r2SCAN gives Pt4Si (space group P4/nmm) a magnetic moment per atom of 0.00 μB/atom.

r2SCAN predicts that In2NbO5 (space group C2/c) has a magnetic moment per atom of 0.00 μB/atom.